Task: estimate the r2SCAN result for polar orthorhombic Hf$_{0.5}$Zr$_{0.5}$O$_2$ (space group 29) with cation-site Mg at 3.12% and compensating O vacancies on 1.56% of the O sublattice (coherent with the (001) plane of the polar phase at -3% biaxial strain, in its own most stable orientation, one SQS supercell (Zr$_{16}$Hf$_{15}$MgO$_{63}$)) (remark: not checked against measurements).
Answer: ΔE vs. polar Pca21 film -59.4 meV per formula unit

Q: What does LAK on r2SCAN geometries give for an O atom (bonded to 1 In and 2 Zn; to 1 In, 1 Ga and 2 Zn without the defect; 3.63 Å from the defect) at an O vacancy (charge 0; the missing O was bonded to 2 Ga and 1 Zn; nearest metals In at 2.1 Å, Zn at 2.1 Å, Ga at 2.2 Å, Ga at 2.9 Å and In at 3.2 Å) in a-InGaZnO$_4$ (remark: such values missed their lab check; a learned potential made the glass)?
A: The ¹⁷O NMR quadrupolar coupling parameter C_Q is 1.38 MHz.

Q: What does r2SCAN-D4//ωB97X-D3(BJ) give for gaseous Co(C2H4)2 (name: bis(ethylene)cobalt) (remark: not checked against measurements; the double hybrid and the other functionals disagree)?
A: The VIE is 6.35 eV and the adiabatic ionization energy is 6.30 eV.

Q: What does r2SCAN ΔSCF on r2SCAN+rVV10 geometries give for a C atom (in C12H33HfN4; bonded to 3 H and C; C-C 1.53 Å; one of 3 alike) of reacted Hf(NEtMe)4 (turned into C12H33HfN4 (with H from the slab, on O)) on Si(100)-2×1 surface saturated with H–Si–Si–OH dimers, all oriented the same way within a row (coverage 0.42 × 10¹⁴ cm⁻²) (remark: not checked against measurements; other products may be lower)?
A: The C 1s core-level shift (CLS) relative to the C atom with 3 H and one C as nearest neighbors in the free Hf(NEtMe)4 molecule is -0.46 eV, the initial-state part of the C 1s shift (relative to C bonded to 3 H and C in gaseous Hf(NEtMe)4) is 0.31 eV and the final-state (screening) part of the C 1s shift (relative to C bonded to 3 H and C in gaseous Hf(NEtMe)4) is -0.77 eV.

Task: estimate the rev-vdW-DF2 result for one Cu atom on free-standing pristine monolayer 1H-NbS2 (at the transition state for passing through).
Answer: distance of the atom from the monolayer mid-plane 0.36 Å, Bader charge of Cu 0.28 e, μ_Cu (Hirshfeld) 0.00 μ_B, total magnetic moment 0 μ_B, shortest copper–sulfur distance 2.19 Å and shortest copper–niobium distance 2.52 Å

Q: What does r2SCAN+rVV10 give for tetragonal-phase (P4mm) BaTiO$_3$(001) with SrO-terminated SrRuO$_3$(001) top and bottom contacts shorted together (17 cation planes with TiO$_2$ outermost, ε$_{biaxial}$ = -0.6%, SrRuO$_3$ (Pm-3m perovskite) strained to the film's in-plane cell, sharp-interface monodomain model) (remark: not checked against measurements)?
A: The algebraically smaller principal strain of the electrode made commensurate with the film (compression negative) is 0.6 % and the highest eigenvalue of the in-plane strain tensor of the electrode matched to the film (tension positive) is 0.6 %.

Task: estimate the transition-state theory on r2SCAN+rVV10 result for the etch step (*O)2Si(OH)2 + H2O(g) → (*O)Si(OH)3 + *OH (H2O breaking the Si-O back bond) on hydroxylated (0001) surface of α-quartz SiO$_2$ with 9.7 geminal silanol groups nm⁻² (1.44 nm² slab cell) (remark: this method missed its lab check on barriers).
Answer: log10 of the reaction rate per free site (s⁻¹) from the gas at 1 Torr and 25 °C -20.9, log10 of the reaction rate per free site (s⁻¹) from the gas at 1 Torr and 250 °C -11.1, log10 of the reaction rate per free site (s⁻¹) from the gas at 1 Torr and 600 °C -5.8, base-10 logarithm of the forward rate constant in s⁻¹ at 25 °C, with the adsorbed state as the initial state -18.6, base-10 logarithm of the forward rate constant in s⁻¹ at 250 °C, with the adsorbed state as the initial state -5.4 and base-10 logarithm of the forward rate constant in s⁻¹ at 600 °C, with the adsorbed state as the initial state 1.6

Q: What does scalar-relativistic r2SCAN give for a pair of neutral Ne and Cu atoms in vacuum (state: lowest found, energy reference: free atoms) (remark: not checked against measurements)?
A: The E$_{int}$ at R = 1 Å is 43.17 eV, the E$_{int}$ at R = 1.1 Å is 25.70 eV, the E$_{int}$ at R = 1.2 Å is 15.29 eV, the E$_{int}$ at R = 1.3 Å is 9.146 eV, the E$_{int}$ at R = 1.4 Å is 5.528 eV and the E$_{int}$ at R = 1.5 Å is 3.394 eV.

Task: estimate the optB88-vdW//rev-vdW-DF2 result for F–H bond cleavage in adsorbed HF on Ru(0001), leaving F* and H* (remark: the same calculation in rev-vdW-DF2 missed its lab check).
Answer: forward barrier E$_a$,fwd, referenced to the adsorbed reactant 0.38 eV and apparent activation energy relative to the gas-phase reactant 0.15 eV

Q: What does transition-state theory on ωB97M-V//PBE0-D3(BJ) give for the gas-phase reaction In(OtBu)3 + H2S → In(OtBu)2(SH) + tBuOH (remark: not checked against measurements; the reactants first form a complex; the barrier from the reactants' complex may be much higher)?
A: The log10(k$_{obs}$/s⁻¹) under pseudo-first-order conditions, 100 Pa co-reactant, 200 °C is 6.7, the log10(k$_{obs}$/s⁻¹) under pseudo-first-order conditions, 100 Pa co-reactant, 300 °C is 5.9 and the log10(k$_{obs}$/s⁻¹) under pseudo-first-order conditions, 100 Pa co-reactant, 400 °C is 5.4.

Q: What does harmonic transition-state theory on optB88-vdW//rev-vdW-DF2 give for the reaction SiHBr3* → SiHBr2* + Br* on Mo(110) (remark: the same calculation in rev-vdW-DF2 missed its lab check on barriers; it probably has a faster way to split)?
A: The log10 k$_{fwd}$ (s⁻¹) at 200 °C is 12.6, the log10 k$_{fwd}$ (s⁻¹) at 300 °C is 12.6, the log10 k$_{fwd}$ (s⁻¹) at 400 °C is 12.6, the log10 of the reverse reaction rate per site in s⁻¹ at unit coverages and 300 °C is -9.1 and the log10 of the probability of reaction per surface impingement from the gas at 300 °C is 0.0.

Task: estimate the HSE06 result for Ca-Ge co-doped wurtzite AlN with 8.33% Ca and 8.33% Ge on the cation sites (σ = 0, monodomain, single SQS configuration, Al$_{40}$Ca$_4$Ge$_4$N$_{48}$) (remark: not checked against measurements).
Answer: piezoelectric tensor component e$_{33}$ 1.44 C m⁻², piezoelectric tensor component e$_{31}$ -0.54 C m⁻², piezoelectric tensor component e$_{15}$ -0.37 C m⁻² and substrate-clamped piezoelectric coefficient (e$_{31}$,f) -1.02 C m⁻²